Computed values

| compound | space group | system | method | remark | result |
|---|---|---|---|---|---|
| rhombohedral Sc$_{2}$TiVO$_{6}$ | R3 | v$_\text{V}^{×}$, 40 atoms/cell | DFT-r2SCAN | not the ground state | net spin magnetization integrated over the cell 7 μB; largest single-site spin moment (m$_{max}$) 1.743 μB |
| TiNb2Ge | Cmcm | - | PET-MAD-S 1.6 (machine-learned potential) | - | atomic volume 16.7 A^3/atom |
| monoclinic ordered Mg$_{0.75}$Zn$_{0.25}$O(010) surface | Cm | 6.6 Å thick film | DFT-r2SCAN | - | E$_{vac}$ − E$_{CBM}$ 2.64 eV |
| monoclinic In$_{6}$N$_{2}$P$_{3}$As | Cm | Sb$_\text{As}$, 1 in every 4 substituted | DFT-r2SCAN | - | substitution energy E$_{sub}$ 0.57 eV |